Simulation summary

MgSiAs2 (100) (I-42d)/AlN (10-10) (P6_3mc) | r2SCAN+rVV10 | W_sep: 1.87 J/m² | shortest interatomic distance across the interface: 1.86 Å | interface dipole: 0.69 eV
Ti2AlN (0001) (P6_3/mmc)/YSi2 (11-20) (P6/mmm) | r2SCAN+rVV10 | W_sep: 3.25 J/m² | shortest interatomic distance across the interface: 2.49 Å | work function difference (Ti2AlN minus YSi2): 1.11 eV
P41212 TeO2(110) on R-3m YOF(0001) | r2SCAN+rVV10 | W_sep: 0.45 J/m² | shortest interatomic distance across the interface: 2.36 Å | interface dipole: -0.35 eV
Li3PO4 (110) with a Rh (001) overlayer | r2SCAN+rVV10 (remark: this method failed a lab check: a work of adhesion's change between two substrates) | W_sep: 0.62 J/m² | Wad (capped at 2γ_metal): 0.62 J/m² | wetting angle θ: 143 °
BiOI (2L) | r2SCAN+rVV10 | work of separation W_sep: 0.274 J/m² | shear stiffness per unit area: 14.6 GPa/nm | spacing between the closest atomic planes of the two layers: 3.134 Å
Nd (0001) (P6_3/mmc)/NiGe (001) (Pnma) | r2SCAN+rVV10 | W_sep: 2.97 J/m² | shortest interatomic distance across the interface: 2.66 Å | work function difference (Nd minus NiGe): -1.25 eV
LaCuO2 (01-12) (R-3m)/BaTiO3 (100) (P4mm) | r2SCAN+rVV10 | W_sep: 1.68 J/m² | shortest interatomic distance across the interface: 1.85 Å | interface dipole: -0.81 eV
ZnO (11-20) (P6_3mc)/K3P (10-10) (P6_3/mmc) | r2SCAN+rVV10 | W_sep: 0.89 J/m² | shortest interatomic distance across the interface: 2.24 Å | interface dipole: 2.35 eV
TaB (111) with a Ga (010) overlayer | r2SCAN+rVV10 | W_sep: 2.81 J/m² | Wad (capped at 2γ_metal): 2.64 J/m² | wetting angle θ: 0 ° | interfacial distance: 1.66 Å
NbSe2 (0001) (P6_3/mmc)/CuGaO2 (01-12) (R-3m) | r2SCAN+rVV10 (remark: this method failed a lab check: work of separation) | W_sep: 0.54 J/m²
KTaO3 (110) with a CuPd (110) overlayer | r2SCAN+rVV10 (remark: this method failed a lab check: a work of adhesion's change between two substrates) | W_sep: 0.89 J/m² | Wad (capped at 2γ_metal): 0.89 J/m² | wetting angle θ: 123 °
TaN (100) (Fm-3m)/TaO2 (110) (P4_2/mnm) | r2SCAN+rVV10 | W_sep: 1.87 J/m² | shortest interatomic distance across the interface: 1.97 Å | work function difference (TaN minus TaO2): -1.11 eV
W(110) on HfC(001) (rock salt structure) | r2SCAN+rVV10 | W_sep: 3.62 J/m² | Wad (capped at 2γ_metal): 3.62 J/m² | wetting angle θ: 94 ° | interfacial distance: 1.62 Å
Pa-3 MgSe2(100) on Fm-3m SnTe(100) | r2SCAN+rVV10 | W_sep: 0.56 J/m² | shortest interatomic distance across the interface: 2.88 Å | interface dipole: 0.20 eV
Fm-3m Co(100) on P42/nmc HfO2(001) | r2SCAN+rVV10 (remark: this method failed a lab check: work of separation) | W_sep: 1.61 J/m²
Fd-3m PrMg2(111) on Fd-3m Bi2Ru2O7(111) | r2SCAN+rVV10 | W_sep: 3.56 J/m² | shortest interatomic distance across the interface: 1.96 Å | work function difference (PrMg2 minus Bi2Ru2O7): -0.44 eV